{"compound": "NaZnCrO4", "space_group": "I-4", "method": "r2SCAN+U", "electron density of states mass [m_e]": 2.8, "effective density of conduction states at 300 K [per cm³]": 1.2e+20, "distance to the next conduction band of its spin [eV]": 1.66, "distance to the conduction bottom of the other spin [eV]": 0.88, "hole mass [m_e]": 3.5, "hole density of states mass [m_e]": 6.4}
{"compound": "C4H5N3O5", "space_group": "P-1", "method": "r2SCAN+rVV10", "electron density of states mass [m_e]": 6.2, "effective density of conduction states at 300 K [per cm³]": 3.9e+20, "distance to the next conduction band [eV]": 0.22, "hole mass [m_e]": 4.6, "hole density of states mass [m_e]": 6.7, "effective density of valence states at 300 K [per cm³]": 4.4e+20}
{"compound": "KLiCuBr4", "space_group": "P-1", "method": "r2SCAN+rVV10", "electron density of states mass [m_e]": 8.5, "effective density of conduction states at 300 K [per cm³]": 6.2e+20, "distance to the next conduction band of its spin [eV]": 0.02, "hole mass [m_e]": 6.4, "hole density of states mass [m_e]": 7.9, "effective density of valence states at 300 K [per cm³]": 5.6e+20}
{"compound": "RbCeNiSe3", "space_group": "Cmcm", "method": "r2SCAN+rVV10", "electron density of states mass [m_e]": 8.5, "effective density of conduction states at 300 K [per cm³]": 6.2e+20, "distance to the next conduction band of its spin [eV]": 0.00, "hole mass [m_e]": 8.9, "hole density of states mass [m_e]": 10, "effective density of valence states at 300 K [per cm³]": 8e+20}